{"compound": "OsV4Sb2", "space_group": "I4/mcm, No. 140", "method": "PBE", "ΔEf [eV atom⁻¹]": -0.02}
{"compound": "NbPb2ScO6", "space_group": "Pmm2, No. 25", "method": "MACE-MPA-0 (machine-learned potential)", "ΔEf [eV atom⁻¹]": -2.40}
{"compound": "SnGe2Si3N8", "space_group": "Pm, No. 6", "method": "PET-OMat-S (machine-learned potential)", "ΔEf [eV atom⁻¹]": -0.49}
{"compound": "V3ZrSi8", "space_group": "Cm, No. 8", "method": "r2SCAN", "remark": "doubtful: it includes the strain energy of another functional's geometry", "ΔEf [eV atom⁻¹]": -0.30}
{"compound": "LaHgGa", "space_group": "P-6m2", "method": "SevenNet-0 (machine-learned potential)", "ΔEf [eV atom⁻¹]": -0.57}
{"compound": "NbLaO4", "space_group": "P-4m2, No. 115", "method": "SevenNet-0 (machine-learned potential)", "ΔEf [eV atom⁻¹]": -2.80}
{"compound": "VInP2Br2", "space_group": "P-6m2, No. 187", "method": "PET-OMat-S (machine-learned potential)", "remark": "doubtful: it includes the strain energy of another functional's geometry", "ΔEf [eV atom⁻¹]": -0.36}
{"compound": "Ru2SrBaO6", "space_group": "Amm2, No. 38", "method": "vdW-DF-cx", "ΔEf [eV atom⁻¹]": -1.98}
{"compound": "Pt2CsSe3", "space_group": "R-3m, No. 166", "method": "BLYP", "ΔEf [eV atom⁻¹]": -0.71}
{"compound": "TiSe", "space_group": "Pm-3m, No. 221", "method": "r2SCAN", "ΔEf [eV atom⁻¹]": -0.95, "measured": "TiSe (phase not stated): formation enthalpy -222 kJ/mol (298.15 K, provisional value, uncertainty 42 kJ/mol, phase homogeneity range uncertain, calorimetry)"}
{"compound": "LaIr5", "space_group": "P6/mmm", "method": "PET-OMat-S (machine-learned potential)", "ΔEf [eV atom⁻¹]": -0.28}
{"compound": "Pt3Pd2RuSi3", "space_group": "Amm2, No. 38", "method": "PET-OMat-S (machine-learned potential)", "ΔEf [eV atom⁻¹]": -0.61}
{"compound": "WTaSe4", "space_group": "P-6m2, No. 187", "method": "LDA", "remark": "doubtful: it includes the strain energy of another functional's geometry", "ΔEf [eV atom⁻¹]": -0.70}
{"compound": "GaScO3", "space_group": "R32", "method": "SevenNet-0 (machine-learned potential)", "ΔEf [eV atom⁻¹]": -2.68}
{"compound": "Al3Ti2C4", "space_group": "P63/mmc, No. 194", "method": "revPBE", "remark": "doubtful: it includes the strain energy of another functional's geometry", "ΔEf [eV atom⁻¹]": -0.44}
{"compound": "Hf2RbPCl6", "space_group": "P4/mmm, No. 123", "method": "LDA", "remark": "doubtful: it includes the strain energy of another functional's geometry", "ΔEf [eV atom⁻¹]": -1.14}